First-principles data

A 2D slab of H1 Nb1 S2 was studied in DFT-HSE06, where its unit cell dimension a equals 3.310 Å and its thickness between the outermost atoms equals 3.240 Å.

Within r2SCAN+SOC, Ag3 Pt2 Sc3 (10-10) in P-62m, hexagonal (18.8-Å-thick slab) is found to have a D(E) averaged from about 0.2 eV below to about 0.2 eV above E_F of 0.635 states/eV per atom.

Nb1 S3 Te1 W1 in Pm, monoclinic was studied in r2SCAN+D3(BJ), where its unit cell dimension a equals 5.789 Å, its cell parameter along the b axis equals 3.348 Å and its c equals 6.611 Å.

Within r2SCAN+SOC, SrRuSi3 in I4mm is found to have a D(E) averaged from about 0.4 eV below to about 0.4 eV above E_F of 0.468 states/eV per atom.